First-principles data

crystal & case & theory & remark & result \\
\hline
In on free-standing pristine graphene under +4% biaxial strain (tensile) & at the energy maximum along the penetration reaction coordinate & r²SCAN+rVV10 & - & distance from the sheet's mid-plane 1.26 Å; Bader charge of In 1.17 e; Hirshfeld moment of In 0.29 μB; net spin moment 1 μB; shortest In-C distance 2.12 Å; deformation energy of the sheet 12.23 eV \\
one Sr atom on free-standing monolayer 1H-MoS2 with two neighbouring empty S columns & where it lands & r²SCAN+rVV10 & this method missed its lab check & distance from the sheet's mid-plane 2.81 Å \\
single Ca atom on free-standing monolayer 1H-MoSe$_2$ with a single Mo vacancy & in its adsorbed configuration & r²SCAN+rVV10 & this method missed its lab check & distance from the sheet's mid-plane 3.20 Å \\
1T-PtSe$_2$ monolayer, free-standing, with adjacent upper-face and lower-face Se vacancies at minimum separation and one Cs atom & at the energy maximum along the penetration reaction coordinate & r²SCAN+rVV10 & - & distance from the sheet's mid-plane 0.43 Å; Bader charge of Cs 0.79 e; Hirshfeld moment of Cs 0.02 μB; net spin moment 1 μB; shortest Cs-Pt distance 3.04 Å; shortest Cs-Se distance 3.62 Å \\
one F atom on free-standing graphene with a single C vacancy whose 3 rim atoms are replaced by N & in the landing configuration & r²SCAN+rVV10 & - & distance from the sheet's mid-plane 1.72 Å; Bader charge of F -0.60 e; magnetic moment in the PAW sphere of F 0.00 μB; shortest distance from the guest F to the sheet's C 1.47 Å; largest displacement of an atom of the sheet 0.67 Å; net spin moment 0.00 μB \\